Calculated properties

r²SCAN gives InO(OH) (Pmn21) a maximum electromechanical coupling coefficient k_t² of 5.5 %, a d_33,max of 4.9 pC/N, a piezoelectric coefficient e_33 along the direction of its maximum of 1.09 C/m2, a maximum longitudinal piezoelectric voltage coefficient of 51.0 mV m/N, a hydrostatic piezoelectric strain constant of 4.6 pC/N and a largest shear component of the piezoelectric tensor d_ij of 5.7 pC/N. r²SCAN+rVV10 predicts that TiO (P-62m) has a net magnetic moment μ of 0.0 μB per atom. r²SCAN gives TmAgSn (P-62m) an enthalpy of formation of -0.6 eV per atom. r²SCAN+rVV10 gives NaBe₂(BO₃)F₂ (Ccc2) a net magnetic moment μ of 0.0 μB per atom. vdW-DF-cx predicts that YBiTe₂ (Cmcm) has a calculated band-gap energy of 0.0 eV. r²SCAN predicts that D023 HfAl₃ has a phonon-limited resistivity at 300 K along the most conductive direction (r2SCAN) of 9.18 μΩ·cm, a ρ_max/ρ_min over crystal directions in r2SCAN of 2.05, an electron-phonon resistivity at 77 K in the Ziman approximation of 1.20 μΩ·cm, a r2SCAN phonon-limited TCR at 300 K of 0.393 % per K, a Drude relaxation time at 300 K (r2SCAN) of 20.2 fs and a plasma energy ħω_p (r2SCAN) of 4.68 eV. r²SCAN predicts that Sr₂Pt (Pnma) has an average volume per atom of 31 A^3/atom. rev-vdW-DF2 gives Hg₃ZrF₆ (R-3) a net magnetic moment μ of 0.0 μB per atom. r²SCAN predicts that Li₂PbGeO₄ (I-42m) has a ρ_calc of 6.14 g/cm^3, a formation energy ΔE_cp relative to the most competing phases of 35 meV atom⁻¹ and a cohesive energy of 4.53 eV per atom. r²SCAN predicts that Cs2TeSe2 (Cmc21) has a r2SCAN electronic dielectric constant of 5.69. GGA-PBEsol predicts that LaAu₂ (I4/mmm) has a square-wire resistivity ρ (w = 8 nm, T = 300 K) of 28.0 μΩ·cm. r²SCAN gives BaB₂O₃F₂ (P321) an electronic dielectric constant of 2.76, a lowest zone-centre optical mode frequency of 74 cm^-1 and a max. Gamma-point phonon frequency (incl. LO/TO splitting) of 1236 cm^-1. r²SCAN+rVV10 predicts that RaAg₂GeSe₄ (I222) has a net magnetic moment μ of 0.0 μB per atom. r²SCAN+rVV10 predicts that BrF (Pnma) has a net magnetic moment μ of 0.0 μB per atom. the Bethe-Salpeter equation (on r²SCAN's bands) gives ordered Mg₂.₅Zn₁.₅Ta₂O₉ (P3) (gap: G0W0) a S_1 exciton binding energy (BSE) of 0.701 eV, a first bright exciton energy above S_1 of 0.000 meV, an energy spacing from the lowest singlet exciton (S_1) to the first nondark one of 0.000 meV, a total oscillator strength f_tot of the first bright exciton of 0.16 per nm³, an oscillator strength of the first bright exciton along its strongest polarization direction of 0.2 per nm³ and an E(S_1) − E(T_1) of 154.1 meV. r²SCAN+rVV10 gives HoCCl (C2/m) (remark: 4f moments left out) a net magnetic moment μ of 0.0 μB per atom. r²SCAN predicts that LiRuGa₂ (Fm-3m) has a net magnetic moment μ of 0.0 μB per atom. GGA-PBEsol predicts that YNiBeSi (Cmcm) has an average volume per atom of 15 A^3/atom. r²SCAN gives KSrTaO₄ (I4mm) a calculated band-gap energy of 2.5 eV. r²SCAN predicts that monoclinic BaCO3 (P21/m) has a ρ_calc of 4.18 g/cm^3, a formation energy ΔE_cp relative to the most competing phases of 15 meV atom⁻¹ and a cohesive energy of 6.07 eV per atom. In the lab, BaCO3 (Pnma) shows a density of 4.308 g/cm³. r²SCAN predicts that Na2AgBi (R3m) has an enthalpy of formation of -0.3 eV per atom. GGA-PBEsol predicts that Ca₂Ge₂Bi (P4/mbm) has a ρ_calc of 5.77 g/cm^3 and an electronic density of states at the Fermi level N(E_F) of 0.25 per eV per atom. isotropic Eliashberg theory in PBEsol gives CsCl-type SrCd a superconducting transition temperature from isotropic Eliashberg theory of 0.0 K. r²SCAN+rVV10 gives Li4(CN2)S (P4/mmm) an electron effective mass for density of states calculations of 0.60 mₑ, an electron effective mass in the lightest direction of 0.56 mₑ, a heaviest principal electron mass of 0.70 mₑ, a vertical energy gap from the conduction band edge to the next band up of 2.66 eV, a hole density-of-states effective mass of 2.51 mₑ and a minimum eigenvalue of the hole effective-mass tensor of 0.82 mₑ.